{"formula": "Ru4IrNiAl6", "sg": "P4mm", "case": "neutral Ru vacancy (site 4 of 4), 48-atom cell", "xc": "HSEsol", "electronic DOS in a window of about ±0.4 eV centered on the Fermi energy [states/eV per atom]": 0.354}
{"formula": "Sc10Bi3Sb5Te2", "sg": "Amm2", "xc": "DFT-PBEsol", "formation energy from the elements [eV atom⁻¹]": -1.0}